DFT results

La on C's site in 3C-SiC in F-43m (charge +3, La relaxed off the site, no free-carrier scattering, 1e20 defects/cm³) was studied in r²SCAN + T-matrix and Boltzmann transport (remark: this method missed its lab check on dopants that give free carriers; the defect's scattering is probably a little low; may not be converged in the phonon mesh), where its phonon heat conductivity at a temperature of 200 K equals 164 W m⁻¹ K⁻¹, its phonon heat conductivity at a temperature of 400 K equals 114 W m⁻¹ K⁻¹ and its phonon heat conductivity at a temperature of 600 K equals 89.5 W m⁻¹ K⁻¹. Molybdenum at the indium position in ZB indium monophosphide (defect conc. 1E20/cm3, q = +1, 2 unpaired e⁻, excl. free-carrier scattering) was studied in HSE06 (partly with r²SCAN force constants) + T-matrix and Boltzmann transport (remark: the same calculation in r2SCAN missed its lab check on dopants that give free carriers; the defect's scattering is probably a little low; leaves out scattering by the defect's spin or reorientation), where its phonon heat conductivity at a temperature of 200 K equals 57.2 W m⁻¹ K⁻¹, its phonon heat conductivity at a temperature of 400 K equals 30.8 W m⁻¹ K⁻¹ and its phonon heat conductivity at a temperature of 600 K equals 20.5 W m⁻¹ K⁻¹. Zr on Ga's site in beta-Ga2O3 in C2/m (octahedral Ga site, charge +1, no free-carrier scattering, 1e20 defects/cm³, averaged over directions) was studied in PBEsol (partly with r²SCAN force constants) + T-matrix and Boltzmann transport (remark: the same calculation in r2SCAN missed its lab check on dopants that give free carriers; the defect's scattering is probably a little low), where its phonon heat conductivity at a temperature of 200 K equals 22.5 W m⁻¹ K⁻¹, its phonon heat conductivity at a temperature of 400 K equals 10.9 W m⁻¹ K⁻¹ and its phonon heat conductivity at a temperature of 600 K equals 7.26 W m⁻¹ K⁻¹. Within HSE06 (partly with r²SCAN force constants) + T-matrix and Boltzmann transport, nitrogen at an interstitial site in cubic boron monoarsenide (-1 charge state, 1 × 10²⁰ defects per cm³, excluding phonon scattering by free carriers) (remark: the same calculation in r2SCAN missed its lab check on dopants that give free carriers; from a small supercell, whose images affect the defect strongly; rough, as an atom is too loosely held to be harmonic; rough, as it relaxed to another structure than r2SCAN's; that move may be an artifact of one k-point; rough, as its distortion may be an artifact of one k-point) is found to have a phonon heat conductivity at a temperature of 200 K of 273 W m⁻¹ K⁻¹, a phonon heat conductivity at a temperature of 400 K of 176 W m⁻¹ K⁻¹ and a phonon heat conductivity at a temperature of 600 K of 141 W m⁻¹ K⁻¹. Zn on Ga's site in zinc-blende GaSb in F-43m (charge -1, no free-carrier scattering, 1e20 defects/cm³) was studied in HSE06 (partly with r²SCAN force constants) + T-matrix and Boltzmann transport (remark: the same calculation in r2SCAN missed its lab check on dopants that give free carriers; the defect's scattering is probably a little low), where its phonon heat conductivity at a temperature of 200 K equals 55.2 W m⁻¹ K⁻¹, its phonon heat conductivity at a temperature of 400 K equals 26.5 W m⁻¹ K⁻¹ and its phonon heat conductivity at a temperature of 600 K equals 16.8 W m⁻¹ K⁻¹. Iron at the zinc position in B4 zinc monoxide (1 × 10^20 defects per cm^3, each with charge +1 and 5 unpaired electrons, no scattering by free carriers, mean over crystal directions) was studied in PBEsol (partly with r²SCAN force constants) + T-matrix and Boltzmann transport (remark: the same calculation in r2SCAN missed its lab check on dopants that give free carriers; the defect's scattering is probably a little low; leaves out scattering by the defect's spin or reorientation), where its phonon heat conductivity at a temperature of 200 K equals 71.6 W m⁻¹ K⁻¹, its phonon heat conductivity at a temperature of 400 K equals 30.2 W m⁻¹ K⁻¹ and its phonon heat conductivity at a temperature of 600 K equals 18.1 W m⁻¹ K⁻¹. Magnesium at an interstitial site in cubic boron nitride (+2 charge state, 1 × 10²⁰ defects per cm³, excluding phonon scattering by free carriers) was studied in r²SCAN + T-matrix and Boltzmann transport (remark: this method missed its lab check on dopants that give free carriers; the defect's scattering is probably a little low), where its phonon heat conductivity at a temperature of 200 K equals 531 W m⁻¹ K⁻¹, its phonon heat conductivity at a temperature of 400 K equals 241 W m⁻¹ K⁻¹ and its phonon heat conductivity at a temperature of 600 K equals 202 W m⁻¹ K⁻¹. Gold at the tin position in rutile tin(IV) oxide (direction-averaged, q = +1, n_def = 1e20 cm⁻³, carrier-phonon scattering not included) was studied in r²SCAN + T-matrix and Boltzmann transport (remark: this method missed its lab check on dopants that give free carriers; the defect's scattering is probably a little low), where its phonon heat conductivity at a temperature of 200 K equals 61.2 W m⁻¹ K⁻¹, its phonon heat conductivity at a temperature of 400 K equals 29.2 W m⁻¹ K⁻¹ and its phonon heat conductivity at a temperature of 600 K equals 19.1 W m⁻¹ K⁻¹. Substitutional phosphorus in diamond-cubic germanium (+1 charge state, 1 × 10²⁰ defects per cm³, excluding phonon scattering by free carriers) was studied in PBEsol (partly with r²SCAN force constants) + T-matrix and Boltzmann transport (remark: the same calculation in r2SCAN missed its lab check on dopants that give free carriers; the host's gap nearly or wholly closes in this functional), where its phonon heat conductivity at a temperature of 200 K equals 68.2 W m⁻¹ K⁻¹, its phonon heat conductivity at a temperature of 400 K equals 32.9 W m⁻¹ K⁻¹ and its phonon heat conductivity at a temperature of 600 K equals 21.0 W m⁻¹ K⁻¹. Calcium at the indium position in zinc-blende indium monoarsenide in #216 (-1 charge state, 1 × 10²⁰ defects per cm³, excluding phonon scattering by free carriers) was studied in HSE06 (partly with r²SCAN force constants) + T-matrix and Boltzmann transport (remark: the same calculation in r2SCAN missed its lab check on dopants that give free carriers; the defect's scattering is probably a little low), where its phonon heat conductivity at a temperature of 200 K equals 17.8 W m⁻¹ K⁻¹, its phonon heat conductivity at a temperature of 400 K equals 10.2 W m⁻¹ K⁻¹ and its phonon heat conductivity at a temperature of 600 K equals 7.17 W m⁻¹ K⁻¹. Within HSE06 (partly with r²SCAN force constants) + T-matrix and Boltzmann transport, fluorine at an interstitial site in bixbyite diindium trioxide (-1 charge state, 1 × 10²⁰ defects per cm³, excluding phonon scattering by free carriers) (remark: the same calculation in r2SCAN missed its lab check on dopants that give free carriers; the defect's scattering is probably a little low) is found to have a phonon heat conductivity at a temperature of 200 K of 19.8 W m⁻¹ K⁻¹, a phonon heat conductivity at a temperature of 400 K of 8.85 W m⁻¹ K⁻¹ and a phonon heat conductivity at a temperature of 600 K of 6.01 W m⁻¹ K⁻¹. Within PBEsol (partly with r²SCAN force constants) + T-matrix and Boltzmann transport, oxygen at an interstitial site in B3 aluminium arsenide (with 1 × 10²⁰ cm⁻³ of charge-neutral defects) (remark: the same calculation in r2SCAN missed its lab check; from a small supercell, whose images affect the defect strongly; rough, as an atom is too loosely held to be harmonic) is found to have a phonon heat conductivity at a temperature of 200 K of 56.7 W m⁻¹ K⁻¹, a phonon heat conductivity at a temperature of 400 K of 30.5 W m⁻¹ K⁻¹ and a phonon heat conductivity at a temperature of 600 K of 20.7 W m⁻¹ K⁻¹. Within PBEsol (partly with r²SCAN force constants) + T-matrix and Boltzmann transport, germanium at the aluminum position in wurtzite aluminium nitride (direction-averaged, q = +1, n_def = 1e20 cm⁻³, carrier-phonon scattering not included) (remark: the same calculation in r2SCAN missed its lab check on dopants that give free carriers; the defect's scattering is probably a little low) is found to have a phonon heat conductivity at a temperature of 200 K of 261 W m⁻¹ K⁻¹, a phonon heat conductivity at a temperature of 400 K of 131 W m⁻¹ K⁻¹ and a phonon heat conductivity at a temperature of 600 K of 89.2 W m⁻¹ K⁻¹. Within HSE06 (partly with r²SCAN force constants) + T-matrix and Boltzmann transport, arsenic at the hafnium position in monoclinic hafnium(IV) oxide in #14 (direction-averaged, q = -1, n_def = 1e20 cm⁻³, carrier-phonon scattering not included) (remark: the same calculation in r2SCAN missed its lab check on dopants that give free carriers; the defect's scattering is probably a little low; the host's anharmonic force constants fit less well than usual) is found to have a phonon heat conductivity at a temperature of 200 K of 18.0 W m⁻¹ K⁻¹, a phonon heat conductivity at a temperature of 400 K of 8.79 W m⁻¹ K⁻¹ and a phonon heat conductivity at a temperature of 600 K of 6.03 W m⁻¹ K⁻¹. Aluminum at the indium position in wurtzite indium mononitride (charge state 0, defect concentration 1×10²⁰ cm⁻³, orientational average) was studied in HSE06 (partly with r²SCAN force constants) + T-matrix and Boltzmann transport (remark: the same calculation in r2SCAN missed its lab check), where its phonon heat conductivity at a temperature of 200 K equals 107 W m⁻¹ K⁻¹, its phonon heat conductivity at a temperature of 400 K equals 55.3 W m⁻¹ K⁻¹ and its phonon heat conductivity at a temperature of 600 K equals 37.6 W m⁻¹ K⁻¹. Within HSE06 (partly with r²SCAN force constants) + T-matrix and Boltzmann transport, fluorine at an interstitial site in diamond cubic elemental silicon (-1 charge state, 1 × 10²⁰ defects per cm³, excluding phonon scattering by free carriers) (remark: the same calculation in r2SCAN missed its lab check on dopants that give free carriers) is found to have a phonon heat conductivity at a temperature of 200 K of 179 W m⁻¹ K⁻¹, a phonon heat conductivity at a temperature of 400 K of 83.3 W m⁻¹ K⁻¹ and a phonon heat conductivity at a temperature of 600 K of 55.5 W m⁻¹ K⁻¹. Erbium at the gallium position in hexagonal gallium mononitride (charge state 0, defect concentration 1×10²⁰ cm⁻³, orientational average) was studied in HSE06 (partly with r²SCAN force constants) + T-matrix and Boltzmann transport (remark: the same calculation in r2SCAN missed its lab check; from a small supercell, whose images affect the defect strongly), where its phonon heat conductivity at a temperature of 200 K equals 136 W m⁻¹ K⁻¹, its phonon heat conductivity at a temperature of 400 K equals 81.2 W m⁻¹ K⁻¹ and its phonon heat conductivity at a temperature of 600 K equals 59.8 W m⁻¹ K⁻¹. Within HSE06 (partly with r²SCAN force constants) + T-matrix and Boltzmann transport, platinum at the magnesium position in rock-salt magnesium monoxide (neutral charge state, spin moment 2 μ_B, defect density 1×10²⁰ cm⁻³) (remark: the same calculation in r2SCAN missed its lab check; leaves out scattering by the defect's spin or reorientation) is found to have a phonon heat conductivity at a temperature of 200 K of 51.4 W m⁻¹ K⁻¹, a phonon heat conductivity at a temperature of 400 K of 29.7 W m⁻¹ K⁻¹ and a phonon heat conductivity at a temperature of 600 K of 20.0 W m⁻¹ K⁻¹. Lanthanum at the gallium position in IGZO in #160 (ordered model, q = 0, defect density 1e20 cm⁻³, orientational average) was studied in HSE06 (partly with r²SCAN force constants) + T-matrix and Boltzmann transport (remark: the same calculation in r2SCAN missed its lab check; the real, disordered material conducts heat much less well), where its phonon heat conductivity at a temperature of 200 K equals 30.4 W m⁻¹ K⁻¹, its phonon heat conductivity at a temperature of 400 K equals 14.2 W m⁻¹ K⁻¹ and its phonon heat conductivity at a temperature of 600 K equals 9.40 W m⁻¹ K⁻¹. Within PBEsol (partly with r²SCAN force constants) + T-matrix and Boltzmann transport, zinc at the germanium position in zinc-blende Ge0.5Si0.5 (modeled as ordered, q = -2 defects at 1E20/cm³, no phonon scattering by electrons or holes) (remark: the same calculation in r2SCAN missed its lab check on dopants that give free carriers; the real, disordered material conducts heat much less well) is found to have a phonon heat conductivity at a temperature of 200 K of 110 W m⁻¹ K⁻¹, a phonon heat conductivity at a temperature of 400 K of 57.8 W m⁻¹ K⁻¹ and a phonon heat conductivity at a temperature of 600 K of 39.2 W m⁻¹ K⁻¹. Within HSE06 (partly with r²SCAN force constants) + T-matrix and Boltzmann transport, interstitial Li in zinc-blende GaAs in F-43m (charge +1, no free-carrier scattering, 1e20 defects/cm³) (remark: the same calculation in r2SCAN missed its lab check on dopants that give free carriers; the defect's scattering is probably a little low) is found to have a phonon heat conductivity at a temperature of 200 K of 59.1 W m⁻¹ K⁻¹, a phonon heat conductivity at a temperature of 400 K of 28.7 W m⁻¹ K⁻¹ and a phonon heat conductivity at a temperature of 600 K of 18.7 W m⁻¹ K⁻¹. Within HSE06 (partly with r²SCAN force constants) + T-matrix and Boltzmann transport, tungsten at the gallium position in cubic gallium monophosphide (-1 charge state, 1 × 10²⁰ defects per cm³, excluding phonon scattering by free carriers) (remark: the same calculation in r2SCAN missed its lab check on dopants that give free carriers; the defect's scattering is probably a little low; from a small supercell, whose images affect the defect strongly) is found to have a phonon heat conductivity at a temperature of 200 K of 60.1 W m⁻¹ K⁻¹, a phonon heat conductivity at a temperature of 400 K of 34.2 W m⁻¹ K⁻¹ and a phonon heat conductivity at a temperature of 600 K of 24.7 W m⁻¹ K⁻¹. Within PBEsol (partly with r²SCAN force constants) + T-matrix and Boltzmann transport, silicon at an interstitial site in zinc-blende boron monophosphide in #216 (+2 charge state, 1 × 10²⁰ defects per cm³, excluding phonon scattering by free carriers) (remark: the same calculation in r2SCAN missed its lab check on dopants that give free carriers; from a small supercell, whose images affect the defect strongly; the force constants are rough) is found to have a phonon heat conductivity at a temperature of 200 K of 326 W m⁻¹ K⁻¹, a phonon heat conductivity at a temperature of 400 K of 145 W m⁻¹ K⁻¹ and a phonon heat conductivity at a temperature of 600 K of 101 W m⁻¹ K⁻¹. Phosphorus at the germanium position in rutile germanium(IV) oxide in #136 (direction-averaged, q = +1, n_def = 1e20 cm⁻³, carrier-phonon scattering not included) was studied in HSE06 (partly with r²SCAN force constants) + T-matrix and Boltzmann transport (remark: the same calculation in r2SCAN missed its lab check on dopants that give free carriers; the defect's scattering is probably a little low), where its phonon heat conductivity at a temperature of 200 K equals 76.8 W m⁻¹ K⁻¹, its phonon heat conductivity at a temperature of 400 K equals 33.1 W m⁻¹ K⁻¹ and its phonon heat conductivity at a temperature of 600 K equals 21.4 W m⁻¹ K⁻¹. Al on Si's site in beta-Si3N4 in P63/m (charge -1, no free-carrier scattering, 1e20 defects/cm³, averaged over directions) was studied in HSE06 (partly with r²SCAN force constants) + T-matrix and Boltzmann transport (remark: the same calculation in r2SCAN missed its lab check on dopants that give free carriers; the defect's scattering is probably a little low; this method makes the pure crystal's conductivity far too high), where its phonon heat conductivity at a temperature of 200 K equals 267 W m⁻¹ K⁻¹, its phonon heat conductivity at a temperature of 400 K equals 115 W m⁻¹ K⁻¹ and its phonon heat conductivity at a temperature of 600 K equals 72.4 W m⁻¹ K⁻¹. Within HSE06 (partly with r²SCAN force constants) + T-matrix and Boltzmann transport, lead at the aluminum position in sapphire (aluminum(III) oxide) (direction-averaged, q = +1, n_def = 1e20 cm⁻³, carrier-phonon scattering not included) (remark: the same calculation in r2SCAN missed its lab check on dopants that give free carriers; the defect's scattering is probably a little low; may not be converged in the phonon mesh) is found to have a phonon heat conductivity at a temperature of 200 K of 36.6 W m⁻¹ K⁻¹, a phonon heat conductivity at a temperature of 400 K of 19.0 W m⁻¹ K⁻¹ and a phonon heat conductivity at a temperature of 600 K of 13.3 W m⁻¹ K⁻¹. Arsenic at the oxygen position in wurtzite beryllium monoxide (direction-averaged, q = -1, n_def = 1e20 cm⁻³, carrier-phonon scattering not included) was studied in PBEsol (partly with r²SCAN force constants) + T-matrix and Boltzmann transport (remark: the same calculation in r2SCAN missed its lab check on dopants that give free carriers; the defect's scattering is probably a little low; the change in the bonds probably reaches beyond the atoms calculated), where its phonon heat conductivity at a temperature of 200 K equals 183 W m⁻¹ K⁻¹, its phonon heat conductivity at a temperature of 400 K equals 118 W m⁻¹ K⁻¹ and its phonon heat conductivity at a temperature of 600 K equals 87.8 W m⁻¹ K⁻¹. Within r²SCAN + T-matrix and Boltzmann transport, substitutional tellurium in cubic diamond (carbon) (1×10²⁰ defects per cm³ in the -1 charge state, 1 unpaired spin each, Te displaced from the lattice site, without phonon-carrier scattering) (remark: this method missed its lab check on dopants that give free carriers; leaves out scattering by the defect's spin or reorientation) is found to have a phonon heat conductivity at a temperature of 200 K of 512 W m⁻¹ K⁻¹, a phonon heat conductivity at a temperature of 400 K of 297 W m⁻¹ K⁻¹ and a phonon heat conductivity at a temperature of 600 K of 282 W m⁻¹ K⁻¹.